Computed values

KLaSSe [R3m] by r2SCAN → E_f -2.2 eV per atom